MACE-MPA-0 (machine-learned potential) gives PdNi3 (R-3m, No. 166) a bulk modulus of 201 GPa.
r2SCAN meta-GGA gives PbCdS2 (I4/mcm, No. 140) (at 4.5 gigapascals) a theoretical smallest direct gap of 0.232 eV.
SevenNet-0 (machine-learned potential) predicts that Zr2GeO6 (P-3m1, No. 164) has a lowest optical phonon at the zone centre (negative if imaginary) of -166.9 cm⁻¹.
GGA-PBE gives WC-type NbN (P-6m2) (+2.25% shear strain between [0001] and [1-100]) a density of states within about 0.2 eV of the Fermi level of 0.114 states/eV per atom, an energy relative to the unstrained cell of 3.708 meV/atom and a shear stress of 4.816 GPa.
MACE-MPA-0 (machine-learned potential) gives Ba3Ru2O7 (I4/mmm, No. 139) a shear modulus (Hill average) of 46.91 GPa, a Young's modulus (Hill average) of 123.5 GPa, an elastic constant C11 of 157.5 GPa, an elastic constant C12 of 80.04 GPa, an elastic constant C13 of 87.17 GPa and an elastic constant C33 of 186.8 GPa.
GGA-PBE gives YInGeSiO7 (P1, No. 1) (+2% equibiaxial strain in (001)) an energy relative to the unstrained cell of 5.717 meV/atom and a mean in-plane stress, positive in tension of 3.570 GPa.
PET-OMat-S (machine-learned potential) predicts that BaLaFe2O6 (R32, No. 155) has a lowest optical phonon at the zone centre (negative if imaginary) of -130.9 cm⁻¹.
PET-OMAD-S (machine-learned potential) gives Y3ScIn2N6 (Pmmm, No. 47) (+1% equibiaxial strain in (001)) a volume of 13 Å³ per atom.
GGA-PBE predicts that MgZnO2 (P3m1, No. 156) has a lowest optical phonon at the zone centre (negative if imaginary) of 128.5 cm⁻¹, a mean electronic relative permittivity of 3.767 and a long-wavelength refractive index (mean over directions) of 1.941.
GGA-PBE predicts that In3AlO6 (R3, No. 146) (strained +4.5% in shear between [11-20] and [0001]) has a mean distance to the nearest neighbour of 2.010 Å, a shortest distance from In to its first shell of neighbours of 2.107 Å and a longest distance from In to its first shell of neighbours of 2.358 Å.
GGA-PBE predicts that HfTiSi4 (Amm2) (+1.5% biaxial strain in the (001) plane) has a longest distance from Si to its first shell of neighbours of 2.809 Å and a strain normal to the (001) plane of -1.165 %.
PBE+U predicts that GdRh2Pt2 (Fddd, No. 70) has a largest spin moment on one atom of 6.890 μB.
GGA-PBE gives MgCd2ZnS4 (P3m1) a theoretical smallest direct gap of 1.474 eV.
DFT-LDA predicts that In3Ga2Al3N8 (Pm, No. 6) has a theoretical band gap of 1.2 eV.
GGA-PBEsol predicts that ilmenite zinc tin trioxide (+1% equibiaxial strain in (0001)) has a volume of 12 Å³ per atom.
DFT-LDA predicts that B3PAsSb (P3m1, No. 156) has a bulk modulus of 136 GPa.
DFT-LDA predicts that indium(II) telluride (C2/m, No. 12) (remark: doubtful) has a shear modulus (Hill average) of 16.84 GPa, a Young's modulus (Hill average) of 42.50 GPa and a Poisson's ratio (Hill average) of 0.262.
CHGNet 0.3.0 (machine-learned potential) predicts that GdFeO3-type bismuth nickel oxide has a bulk modulus of 83 GPa.
rev-vdW-DF2 predicts that NiZnO4 (Amm2, No. 38) (at the lattice parameters of NiCdO4) has a density of states within about 0.2 eV of the Fermi level of 0.581 states/eV per atom, a spin polarisation near the Fermi level of -14.16 % and a largest spin moment on one atom of 0.124 μB.
SevenNet-l3i5 (machine-learned potential) predicts that Swarts reagent (Fm-3m, No. 225) has a formation energy of -1.9 eV per atom. As measured, SbF3 (orthorhombic, Ama2) has a formation enthalpy of -915.5 kJ/mol (298 K).
GGA-PBEsol gives InAlAsSb (P3m1) a lattice constant a of 4.318 Å, a lattice constant c of 7.083 Å, a density of 4.915 g/cm³, a mean distance to the nearest neighbour of 2.558 Å, a shortest distance from Sb to its first shell of neighbours of 2.654 Å and a longest distance from Sb to its first shell of neighbours of 2.819 Å.
MACE-MPA-0 (machine-learned potential) predicts that PdNi3Ge2Si2 (Pm) (remark: without LO-TO splitting) has a highest zone-center phonon of 370 cm⁻¹.
GGA-PBE predicts that WMoO6 (P4/mmm, No. 123) (at 7.5 gigapascals) (remark: doubtful) has a density of states within about 0.2 eV of the Fermi level of 0.063 states/eV per atom.
GGA-PBEsol predicts that MgScCH (P4/mmm, No. 123) has a lowest optical phonon at the zone centre (negative if imaginary) of 178.9 cm⁻¹.